Computed values

- gaseous PtCl(CO), name: carbonylchloroplatinum: ωB97M-V//ωB97X-D3(BJ) change in cation energy upon geometry optimization from the neutral structure -0.53 eV, ΔE_relax (anion, neutral geometry → anion geometry) -0.15 eV
- OH-terminated amorphous Ta2O5 (restructured, HF uptake of 3.1 molecules nm⁻²), removal of one surface atom as H2O(g), 1.27 nm² supercell: HSE06//r2SCAN+rVV10 (remark: not checked against measurements; an upper bound; one patch of a glass that a learned potential made) lowest removal energy found among the sites, with any ligands supplied by the surface 0.85 eV
- monoclinic hafnium dioxide, oxygen divacancy, charge +1, spin 1/2, on the O site with 4 Hf at a mean 2.20 Å and the O site with 3 Hf at a mean 2.08 Å, about C1 symmetry, nucleus: Hf with 5 O at 2.02 to 2.16 Å, 4.06 Å from the atom with the most spin: HSE spin density integrated over the atom's Voronoi cell 0.142 electrons, site-projected net spin of s character (PAW sphere) 0.001 electrons, PAW-sphere p spin population of the atom 0.004 electrons, atomic d spin population ρ_d (PAW sphere) 0.039 electrons
- gas-phase dissociation B(SiMe3)Cl2 → BCl2 + SiMe3: r2SCAN-D4//ωB97X-D3(BJ) (remark: not checked against measurements) ΔE_diss(0 K) 3.51 eV
- gaseous BClI2, name: chlorodiiodoborane: ωB97M-V//ωB97X-D3(BJ) I 5p character of the vertically ionized orbital 98 %, r_rms (ionized orbital, vertical ionization) 2.4 Å
- silicon-I, In on a lattice site, charge 0, spin 1/2, about Cs symmetry, nucleus: Si with 4 Si at 2.35 to 2.36 Å, 3.72 Å from the atom with the most spin: r2SCAN on HSE06 geometries (remark: the cell is far too small for this state; the isotropic part lacks core polarization) Si-29 contact hyperfine constant -7.36 MHz, ²⁹Si anisotropic hyperfine parameter b (with A∥ = a + 2b) -3.45 MHz
- gallium(III) arsenide (space group F-43m), Sn substituting for Ga at the (111) coherent twin boundary, rotation twin, q = +1, ΔE = E(defect at twin) − E(defect in bulk on the polar fault's lower-energy side): r2SCAN (VASP) (remark: not checked against measurements; uncertain by about 0.005 eV from the potential step across the fault) relative energy of the site in a hexagonally stacked layer 1.2 Å from the fault centre towards the anion-terminated face -0.028 eV, E_site at d = 2.0 Å from the fault center (cation-face side, cubic layer) -0.015 eV, site energy at 4.5 Å from the fault center toward the anion face (cubic stacking) 0.002 eV, E_site at d = 5.3 Å from the fault center (cation-face side, cubic layer) -0.001 eV
- copper (space group Fm-3m), free-standing (111) slab, 1.86 nm thick,, 9 atomic planes, ordered array of 9 O adatoms per nm² on the upper surface: r²SCAN (remark: magnetic here, unlike the bulk, perhaps spuriously) O height above the topmost atom of the film 1.01 Å, minimum distance between adsorbed O and its nearest Cu neighbor 1.85 Å
- TiAl2 (space group Cmmm), Ti vacancy, in the setting with a < b: RPBE + transition-state theory with r2SCAN vibrations (remark: the same calculation in r2SCAN missed its lab check on diffusion in compounds; a lower path may exist; uses lower magnetic states in which it wasn't relaxed) log10(D_defect,c / cm² s⁻¹) at 300 °C -26.2
- otherwise clean Si(001)-2×1, with one C atom in the nearest like top site that isn't bonded to the site, reaction SiH2* → SiH* + H* (decomposition of an adsorbed fragment; the group's H moves to a surface Si atom that is bonded to its site) bridging neighbouring atoms of two dimers in one row (Si and Si), 2.36 nm² cell: r2SCAN+rVV10 (remark: not checked against measurements) reaction energy for forming the product at the most favorable site found -0.50 eV
- bare W(110), reaction [C4H9N]H* + HfCl4 → [C4H9N]HfCl3* + HCl at a full inhibitor layer of butylamine (bound by BuNH2 → C4H10N* + ½ H2; 6.1 per nm²), 1.48 nm² cell, gas at 10 Pa: transition-state theory on optB88-vdW//r2SCAN+rVV10 (remark: not checked against measurements; from a constrained structure, not a true saddle; the final products' energy is unknown; with estimated vibrations) log10 of the net rate per site in s⁻¹ at 150 °C, for this reaction in the absence of competing ones -53.7, log10 of the net rate per site in s⁻¹ at 250 °C, for this reaction in the absence of competing ones -43.6, log10 of the net rate per site in s⁻¹ at 350 °C, for this reaction in the absence of competing ones -36.7
- S impurity at the coincidence-matched Cu(111)/Ta(110) (bcc) heterointerface, substituting on the most open Cu site, one solute atom per 0.78 nm², matched at 14:10 surface cells, rotated by 10.2°, Ta strained by 3.1% and -2.7%: r²SCAN (remark: not checked against measurements; an idealized interface, with no sites tried inside the Ta) segregation energy from substitutional solution in bulk copper (negative when the solute is bound) -1.32 eV
- aqueous species BOF2(OH)²⁻, four-coordinate tetrahedral, total spin 0: B3LYP-D4/C-PCM with 12 explicit outer waters average B–F bond length 1.484 Å, average B–O distance to the oxo ligands 1.389 Å, mean B–OH bond distance 1.473 Å, hydrogen-bond number N_HB (donor: solute, acceptor: outer waters) 1, count of accepted hydrogen bonds from outer-sphere water 6
- formation of the CF3⁺/CF3CFC(O)CF3⁻ ion pair in electron collisions with free C5F10O molecules, parent molecule: perfluoro(3-methyl-2-butanone): r2SCAN-D4//ωB97X-D3(BJ) (remark: not checked against measurements) E_th (thermochemical, 0 K) 8.98 eV
- intermediate in the aqueous cleavage of the Si-O bond of Si(CH3)-O at a corner of the cage Si4O6, whose other corners bear H (a cluster model of a low-k organosilicate) by HF, 3 further explicit waters, etchant at 1 mol/L, associative path; at this point: adduct: ωB97M-V/SMD//B3LYP-D4 Si-O Wiberg bond order (bond to the leaving group) 0.63, IAO charge on the central Si atom 1.78 e, net atomic charge of the leaving O from IAO population analysis -0.99 e, Wiberg bond order of the new Si–F bond 0.41
- aqueous wet-etch step in which water, with help from H3PO4, breaks the Si-O bond of the low-k OSG model Si(OSiH3)2(CH3)-OSiH3, 3 added explicit waters, c(etchant) = 1 mol/L, direct no-adduct path instead of the lowest path located: ωB97M-V/C-PCM//B3LYP-D4 (remark: this method missed its lab check) Δ‡G at 25 °C (greatest increase from the reactants or any preceding local minimum) 116.7 kJ mol⁻¹
- fluorine incorporated in place of oxygen in an amorphous oxide of In, Ga and Zn in the atomic ratio 2:1:1, in place of an O atom that was bonded to Ga at 1.83 and 1.84 Å and Zn at 2.03 Å, Fermi level at the bottom of the conduction band, with 1/2 F2 and 1/2 O2 as references: HSE06 (relaxed in HSE06) (remark: a learned potential made the glass; not checked against measurements; one site in one model) formation energy of the defect in the +1 charge state -0.95 eV
- the reaction CH2NH* → CH2* + NH* on Rh(111): harmonic transition-state theory on rev-vdW-DF2 (remark: this method missed its lab check on barriers) log10 k_fwd (s⁻¹) at 200 °C 0.2, log10 k_fwd (s⁻¹) at 300 °C 2.6, log10 k_fwd (s⁻¹) at 400 °C 4.3, log10 of the reverse rate constant in s⁻¹ at 300 °C, per site at unit coverages -1.1, log10 of the probability of reaction per surface impingement from the gas at 300 °C -0.7
- amorphous 1:1:2 indium-gallium-zinc oxide, Zn atom (bonded to 4 O at 1.93 to 2.07 Å), defect-free quenched configuration #1: r²SCAN (remark: such values missed their lab check; a learned potential made the glass) zinc-67 quadrupolar coupling C_Q 26.5 MHz, asymmetry parameter of the nuclear quadrupole interaction 0.86
- α-quartz silicon dioxide (space group P3_221), complex formed by substitutional Mg on the Si site and substitutional S on the O site, q = 0: r²SCAN (remark: such values missed their lab check) O 1s initial-state CLS (binding-energy scale, perfect-crystal reference) of one atom at a distance of 3.4 Å from the defect centre 0.58 eV, Si 2p initial-state CLS (binding-energy scale, perfect-crystal reference) of one atom at a distance of 3.4 Å from the defect centre -1.11 eV, initial-state O 1s ΔBE referenced to the defect-free host (1 atom, distance to defect center 3.5 Å, algebraic minimum over 2 nonequivalent sites at that distance) 0.25 eV, O 1s BE shift vs. defect-free bulk in the initial-state approximation (single atom 3.5 Å from the defect centre, higher-valued of 2 environments at this distance) 0.99 eV, O 1s initial-state CLS (binding-energy scale, perfect-crystal reference) of one atom at a distance of 3.9 Å from the defect centre 0.68 eV, O 1s initial-state CLS (binding-energy scale, perfect-crystal reference) of one atom at a distance of 4.1 Å from the defect centre -0.01 eV
- amorphous WO3 with 4.1 OH per nm² (a model of tungsten's native oxide), tricarbonyl(trimethylenemethane)ruthenium adsorbed on a full inhibitor layer of trimethoxy(propyl)silane (bound by Si(nPr)(OMe)3 + H* → SiC5H13O2* + CH4O; 2.0 per nm²), less one molecule per cell,, 1.46 nm² cell: r2SCAN+rVV10 (remark: not checked against measurements; one patch of a glass that a learned potential made) ΔE_ads for the molecularly adsorbed state (negative = stable) -0.82 eV
- R3m InGaZnO4 with 11.1% of the In atoms replaced by Zr (1.4×10²¹ cm⁻³), host crystal with unmixed Ga and Zn layers at its undoped r2SCAN lattice constants, regularly spaced neutral dopants, without spin-orbit effects: TASK on r2SCAN geometries (remark: the same calculation in HSE06 missed its lab check) absorption-edge blueshift of the pristine host in the rigid-band approximation (RBA) at equivalent electron doping 1.265 eV, rigid-band conductivity effective mass of the pure host at the same free-electron density 0.476 mₑ, ħω_p (unscreened, undoped host in the RBA, equal electron density) 1.99 eV
- W(110) (clean) vs. a-Ta2O5 (4.7 OH nm⁻²), initial uptake of tetrakis(dimethylamido)hafnium after the inhibitor (dimethylamino)trimethylsilane (100 Pa; a full layer wherever it stays), precursor gas at 10 Pa: transition-state theory on r2SCAN+rVV10 (no better than guessing on published processes) (remark: this method missed its lab check on sticking probabilities; first steps on ideal surfaces, not a film's selectivity; one patch of a glass that a learned potential made; the slab has a lower form; this approach missed its lab check on selectivity; uptake on W(110) may be too high) lg of the substrate-to-substrate uptake rate ratio, W(110) divided by Ta2O5, T = 150 °C 31.5
- gaseous Hf(MeCp)2Me, name: methylbis(methylcyclopentadienyl)hafnium: binary-encounter-Bethe (BEB) theory on Hartree-Fock orbitals with an ωB97M-V threshold (remark: not checked against measurements; Hartree-Fock's electronic state may differ from DFT's) electron collisional ionisation rate coefficient in a Maxwellian plasma with kT_e = 2 eV 2.8e-15 m³/s, electron collisional ionisation rate coefficient in a Maxwellian plasma with kT_e = 3 eV 1.3e-14 m³/s, electron collisional ionisation rate coefficient in a Maxwellian plasma with kT_e = 5 eV 6.2e-14 m³/s, electron collisional ionisation rate coefficient in a Maxwellian plasma with kT_e = 10 eV 2.7e-13 m³/s